crystal & symmetry & system & method & volume [Å³ per atom] \\
\hline
Zn$_{2}$Be$_{2}$MgS$_{5}$ & R3m & R3m-ordered, unlike-pair fraction 30% & PBEsol & 17.8 \\
SiSn & P3m1 & - & PBEsol & 26.9 \\
C$_{4}$N$_{5}$Se$_{3}$ & P$\bar{1}$ & biaxial ε$_{∥}$ = +1%, (001) plane & r2SCAN+rVV10 & 14.6 \\
PdMo & Pmma & biaxial ε$_{∥}$ = +4.5%, (100) plane & PET-OMAD-S (machine-learned potential) & 15.5 \\